Computed values

crystal  symmetry  system  method  remark  result
monoclinic barium gallium silicide Ba3Ga4Si2  C2/m  -  LDA  -  DOS within ~0.2 eV of E_F 0.502 states/eV per atom
ZrAuGe2  P4/nmm  (100) surface, 13.6 Å film  r²SCAN  -  DOS within ~0.2 eV of E_F 0.533 states/eV per atom
orthorhombic Ca2Pd2Ag intermetallic  Immm  -  GGA-PBEsol  -  DOS within ~0.2 eV of E_F 0.331 states/eV per atom
orthorhombic CrB  -  (100) facet, 4.3 Å thick film  r²SCAN  -  DOS within ~0.2 eV of E_F 0.882 states/eV per atom
ScHfZn2  P4/mmm  -  optB88-vdW  -  DOS within ~0.2 eV of E_F 0.839 states/eV per atom; mean Fermi speed 2.595 10⁵ m/s
hexagonal hafnium molybdenum arsenide HfMoAs  P-62m  (10-10) facet, 12.2 Å thick film  GGA-PBEsol  -  DOS within ~0.2 eV of E_F 0.592 states/eV per atom
PtAg8  I4/mmm  (001) surface, 6.0 Å film  GGA-PBEsol  doubtful  DOS within ~0.2 eV of E_F 0.340 states/eV per atom
MgY3Pd2CuAl2  Amm2  (010) surface, 18.5 Å film  r²SCAN+rVV10  -  DOS within ~0.2 eV of E_F 0.629 states/eV per atom
PdTa2Te6  C2/m  sheet, 1 layer  r²SCAN+rVV10  -  DOS within ~0.2 eV of E_F 0.222 states/eV per atom
monoclinic titanium niobium carbide Ti2NbC  C2/m  (110) facet, 10.3 Å thick film  r²SCAN+rVV10  -  DOS within ~0.2 eV of E_F 0.919 states/eV per atom
orthorhombic ScZr4In intermetallic  Cmmm  (010) facet, 21.2 Å thick film  GGA-PBEsol  -  DOS within ~0.2 eV of E_F 1.387 states/eV per atom
Ti7Nb3 intermetallic  -  (100) surface slab, thickness ≈ 13 Å, indices referred to the ordered cell, Zr substituted for the outermost Ti  HSE  -  DOS within ~0.2 eV of E_F 0.996 states/eV per atom
Mg3Au2In  P4/mmm  -  r²SCAN-L  doubtful  DOS within ~0.2 eV of E_F 0.325 states/eV per atom
tetragonal lutetium copper arsenide LuCuAs2  P4/nmm  (100) facet, 3.8 Å thick film  mBEEF  doubtful  DOS within ~0.2 eV of E_F 0.129 states/eV per atom
Hf2Pd3In  P-3m1  (10-10) surface, 4.0 Å film  r²SCAN  -  DOS within ~0.2 eV of E_F 0.547 states/eV per atom
Sc2HfRu3  P4/mmm  (101) surface, 9.1 Å film  rev-vdW-DF2  -  DOS within ~0.2 eV of E_F 0.800 states/eV per atom
monoclinic FeMnSc2CGe2  Cm  (010) facet, 7.3 Å thick film  BLYP  -  DOS within ~0.2 eV of E_F 0.759 states/eV per atom; spin polarization near the Fermi level -3.63 %; largest local spin magnetic moment μ_spin 2.332 μB
orthorhombic UAl4 intermetallic  Imma  (100) facet, 6.5 Å thick film  GGA-PBEsol  not the ground state  DOS within ~0.2 eV of E_F 1.789 states/eV per atom; spin polarization near the Fermi level 55.79 %; largest local spin magnetic moment μ_spin 2.185 μB
orthorhombic Ba2Au2Sn intermetallic  Immm  (010) facet, 9.6 Å thick film  r²SCAN  doubtful  DOS within ~0.2 eV of E_F 0.311 states/eV per atom
monoclinic ZrTi2Nb6 intermetallic  C2/m  (010) facet, 6.9 Å thick film  HSE12s  -  DOS within ~0.2 eV of E_F 1.085 states/eV per atom
tetragonal Ca2Ag intermetallic  I4/mmm  (100) facet, 7.3 Å thick film  r²SCAN  doubtful  DOS within ~0.2 eV of E_F 0.898 states/eV per atom
CaFeNiAs2  I-4m2  (100) surface, 7.9 Å film  WC  not the ground state  DOS within ~0.2 eV of E_F 0.756 states/eV per atom; spin polarization near the Fermi level -11.82 %; largest local spin magnetic moment μ_spin 2.399 μB
monoclinic La6C2N  C2/m  (010) facet, 7.3 Å thick film  MVS  -  DOS within ~0.2 eV of E_F 0.791 states/eV per atom
rhombohedral yttrium selenide Y3Se2  R-3c  (10-11) facet, 14.2 Å thick film  HSEsol  -  DOS within ~0.2 eV of E_F 0.551 states/eV per atom
strontium platinum zinc germanide SrPt2ZnGe  -  (100) surface slab, ~9 Å thick, indexed on the ordered crystal's axes  HSE  doubtful  DOS within ~0.2 eV of E_F 0.324 states/eV per atom
hexagonal CeAgPb intermetallic  P6_3mc  (10-10) facet, 4.2 Å thick film  LDA  -  DOS within ~0.2 eV of E_F 4.407 states/eV per atom; spin polarization near the Fermi level 71.58 %; largest local spin magnetic moment μ_spin 0.879 μB
rhombohedral Y3Sc2 intermetallic  R-3m  -  HSEsol  -  DOS within ~0.2 eV of E_F 1.275 states/eV per atom
tetragonal NbFeNi2 intermetallic  I4/mmm  (100) facet, 5.4 Å thick film  GGA-PBEsol  -  DOS within ~0.2 eV of E_F 1.091 states/eV per atom; spin polarization near the Fermi level -24.62 %; largest local spin magnetic moment μ_spin 2.849 μB
MgZrAl  -  (10-10) film, about 14 Å thick (on the ordered crystal's own axes), with In for the outermost Al  LDA  doubtful: the average over energy may be far from the value at the Fermi level itself, and can even change the other way  DOS within ~0.2 eV of E_F 0.794 states/eV per atom
tetragonal MoRu3Al2 intermetallic  P4/mmm  (110) facet, 8.4 Å thick film  HSE  -  DOS within ~0.2 eV of E_F 0.369 states/eV per atom
trigonal ordered SrNi2Ge0.5Si0.5  P-3m1  (10-10) facet, 3.5 Å thick film  r²SCAN  doubtful  DOS within ~0.2 eV of E_F 0.993 states/eV per atom
tetragonal Ti4MnRh3 intermetallic  P4/mmm  -  r²SCAN  -  DOS within ~0.2 eV of E_F 0.846 states/eV per atom